Simulation summary

orthorhombic yttrium fluoride / DFT-r2SCAN / shear modulus 55.5 GPa / Young's modulus 145 GPa / Poisson ratio 0.30 / density 5.06 g/cm³ / hydrostatic bulk modulus 116 GPa / universal anisotropy index 0.94; vs observed: density = 5.069 g/cm³ (orthorhombic YF3 type, X-ray density, X-ray diffraction)
RaSnO3 (Pm-3m) / DFT-r2SCAN / shear modulus 99.6 GPa / Young's modulus 245 GPa / Poisson ratio 0.23 / density 8.93 g/cm³ / hydrostatic bulk modulus 152 GPa / universal anisotropy index 0.04